Computed values

Na$_{3}$FeSiCO$_{7}$ in P2$_{1}$/m, No. 11
functional: r²SCAN
remark: not the ground state
Hill-averaged shear modulus G$_{H}$: 24.70 GPa
Young's modulus (Voigt–Reuss–Hill average): 66.95 GPa
highest spin moment of any atom: 4.009 μB
Poisson's ratio (Voigt–Reuss–Hill average): 0.355
aggregate compressional wave velocity V$_{P}$: 5.982 km s⁻¹
isotropic aggregate V$_{S}$: 2.834 km s⁻¹